Simulation summary

amorphous SiO2 film surface with an areal OH density of 4.1/nm², reaction AlH3(NMe3) → AlH3* + NMe3 (AlH3(NMe3) = trihydrido(trimethylamine)aluminium) at a full inhibitor layer of (dimethylamino)trimethylsilane (bound by SiMe3(NMe2) + H* → SiC3H9* + C2H7N; 2.8 per nm²), 1.45 nm² cell, gas at 10 Pa | transition-state theory on HSE06-D3(BJ)//r2SCAN+rVV10 (remark: not checked against measurements; from a constrained structure, not a true saddle; one patch of a glass that a learned potential made; the products lie above the transition state; the slab has a lower form; with estimated vibrations) | Arrhenius activation energy at 250 °C, relative to the adsorbed state 0.55 eV | log10 of the forward rate constant from the adsorbed state (s⁻¹) at 250 °C 7.5 | log10 of the reactive sticking probability at 250 °C -6.1